Simulation summary

Calculations on the etch step *ZrF4 + HCl(g) → *ZrF4-Cl + H (on 1 O) (HCl splitting its H-Cl bond) on fluorinated monoclinic ZrO2(-111), with 18.0 F per nm² (at a site with one Zr that starts bonded to O at 1.97, O at 1.99, O at 2.24, F at 2.02, F at 2.07, F at 2.16 and F at 2.36 Å, 1.33 nm² cell) with r2SCAN+rVV10 (remark: the saddle may be that of another motion; the surface is metastable, as it has a lower form) yield a Zr-Cl distance at the transition state (a bond that the reaction forms) of 2.46 Å and a chlorine–hydrogen separation in the transition state for the bond that breaks of 2.45 Å.